At the r2SCAN meta-GGA level, La2AlSn [P21/m] shows a plasma energy of 2.38 eV, a root-mean-square Fermi velocity of 4.05 ×10⁵ m/s, a product of electrical resistivity ρ and carrier mean free path λ of 37.0 ×10⁻¹⁶ Ω m², an ωp,min of 1.53 eV, an ωp,max of 3.37 eV and a figure of merit ρλ along the optimal transport axis of 18.7 ×10⁻¹⁶ Ω m².
According to r2SCAN meta-GGA, Ni2PdTe2 [C2/c] has a plasma energy of 4.24 eV, a root-mean-square Fermi velocity of 4.46 ×10⁵ m/s, a product of electrical resistivity ρ and carrier mean free path λ of 12.7 ×10⁻¹⁶ Ω m², an ωp,min of 3.09 eV, an ωp,max of 4.97 eV and a figure of merit ρλ along the optimal transport axis of 9.18 ×10⁻¹⁶ Ω m².
According to r2SCAN meta-GGA, HfZrNi [Fddd] has a plasma energy of 2.56 eV, a root-mean-square Fermi velocity of 2.13 ×10⁵ m/s, a product of electrical resistivity ρ and carrier mean free path λ of 17.4 ×10⁻¹⁶ Ω m², an ωp,min of 2.42 eV, an ωp,max of 2.71 eV and a figure of merit ρλ along the optimal transport axis of 15.2 ×10⁻¹⁶ Ω m².
According to r2SCAN meta-GGA, NiRu4Ir4 [I4/mmm] has a plasma energy of 5.34 eV, a root-mean-square Fermi velocity of 4.45 ×10⁵ m/s, a product of electrical resistivity ρ and carrier mean free path λ of 8.41 ×10⁻¹⁶ Ω m², an ωp,min of 4.94 eV, an ωp,max of 6.08 eV and a figure of merit ρλ along the optimal transport axis of 6.46 ×10⁻¹⁶ Ω m².
According to r2SCAN meta-GGA, Ti2NbRh5 [Pbam] has a plasma energy of 2.83 eV, a root-mean-square Fermi velocity of 3.48 ×10⁵ m/s, a product of electrical resistivity ρ and carrier mean free path λ of 22.9 ×10⁻¹⁶ Ω m², an ωp,min of 2.55 eV, an ωp,max of 3.15 eV and a figure of merit ρλ along the optimal transport axis of 18.8 ×10⁻¹⁶ Ω m².
At the r2SCAN meta-GGA level, CaMgZn [P2_1/c] shows a plasma energy of 3.91 eV, a root-mean-square Fermi velocity of 5.03 ×10⁵ m/s, a product of electrical resistivity ρ and carrier mean free path λ of 17.5 ×10⁻¹⁶ Ω m², an ωp,min of 3.19 eV, an ωp,max of 4.71 eV and a figure of merit ρλ along the optimal transport axis of 12.9 ×10⁻¹⁶ Ω m².
According to r2SCAN meta-GGA, Ti4Rh2Zn3 [C2/m] has a plasma energy of 2.11 eV, a root-mean-square Fermi velocity of 2.12 ×10⁵ m/s, a product of electrical resistivity ρ and carrier mean free path λ of 25.7 ×10⁻¹⁶ Ω m², an ωp,min of 1.74 eV, an ωp,max of 2.54 eV and a figure of merit ρλ along the optimal transport axis of 18.3 ×10⁻¹⁶ Ω m².
At the r2SCAN meta-GGA level, SrZn3Al4 [P4/mmm] shows a plasma energy of 5.57 eV, a root-mean-square Fermi velocity of 9.36 ×10⁵ m/s, a product of electrical resistivity ρ and carrier mean free path λ of 15.7 ×10⁻¹⁶ Ω m², an ωp,min of 3.37 eV, an ωp,max of 6.39 eV and a figure of merit ρλ along the optimal transport axis of 12.1 ×10⁻¹⁶ Ω m².
At the r2SCAN meta-GGA level, Sr5Zn4Ga [P4/mmm] shows a plasma energy of 4.41 eV, a root-mean-square Fermi velocity of 5.79 ×10⁵ m/s, a product of electrical resistivity ρ and carrier mean free path λ of 16.5 ×10⁻¹⁶ Ω m², an ωp,min of 4.02 eV, an ωp,max of 4.60 eV and a figure of merit ρλ along the optimal transport axis of 14.4 ×10⁻¹⁶ Ω m².
According to r2SCAN meta-GGA, Zr3Pd2In [P4/mmm] has a plasma energy of 4.20 eV, a root-mean-square Fermi velocity of 4.14 ×10⁵ m/s, a product of electrical resistivity ρ and carrier mean free path λ of 12.7 ×10⁻¹⁶ Ω m², an ωp,min of 3.69 eV, an ωp,max of 4.44 eV and a figure of merit ρλ along the optimal transport axis of 11.0 ×10⁻¹⁶ Ω m².
At the r2SCAN meta-GGA level, SrPd2In3 [Cmcm] shows a plasma energy of 4.37 eV, a root-mean-square Fermi velocity of 6.33 ×10⁵ m/s, a product of electrical resistivity ρ and carrier mean free path λ of 17.4 ×10⁻¹⁶ Ω m², an ωp,min of 3.52 eV, an ωp,max of 4.81 eV and a figure of merit ρλ along the optimal transport axis of 14.7 ×10⁻¹⁶ Ω m².
According to r2SCAN meta-GGA, HfPt5Zn2 [I4/mmm] has a plasma energy of 4.15 eV, a root-mean-square Fermi velocity of 5.46 ×10⁵ m/s, a product of electrical resistivity ρ and carrier mean free path λ of 16.3 ×10⁻¹⁶ Ω m², an ωp,min of 3.97 eV, an ωp,max of 4.49 eV and a figure of merit ρλ along the optimal transport axis of 15.5 ×10⁻¹⁶ Ω m².
At the r2SCAN meta-GGA level, VW4Mo [P-3m1] shows a plasma energy of 6.71 eV, a root-mean-square Fermi velocity of 8.33 ×10⁵ m/s, a product of electrical resistivity ρ and carrier mean free path λ of 9.57 ×10⁻¹⁶ Ω m², an ωp,min of 6.32 eV, an ωp,max of 6.90 eV and a figure of merit ρλ along the optimal transport axis of 9.29 ×10⁻¹⁶ Ω m².
At the r2SCAN meta-GGA level, Mg8RuZn2 [C2/m] shows a plasma energy of 4.50 eV, a root-mean-square Fermi velocity of 5.79 ×10⁵ m/s, a product of electrical resistivity ρ and carrier mean free path λ of 15.0 ×10⁻¹⁶ Ω m², an ωp,min of 3.60 eV, an ωp,max of 4.91 eV and a figure of merit ρλ along the optimal transport axis of 13.0 ×10⁻¹⁶ Ω m².
According to r2SCAN meta-GGA, V12Zn3Ge [Pmmm] has a plasma energy of 1.66 eV, a root-mean-square Fermi velocity of 1.23 ×10⁵ m/s, a product of electrical resistivity ρ and carrier mean free path λ of 24.2 ×10⁻¹⁶ Ω m², an ωp,min of 1.61 eV, an ωp,max of 1.74 eV and a figure of merit ρλ along the optimal transport axis of 22.4 ×10⁻¹⁶ Ω m².
At the r2SCAN meta-GGA level, Ag5Zn6 [Immm] shows a plasma energy of 7.09 eV, a root-mean-square Fermi velocity of 10.8 ×10⁵ m/s, a product of electrical resistivity ρ and carrier mean free path λ of 11.2 ×10⁻¹⁶ Ω m², an ωp,min of 6.32 eV, an ωp,max of 7.49 eV and a figure of merit ρλ along the optimal transport axis of 10.4 ×10⁻¹⁶ Ω m².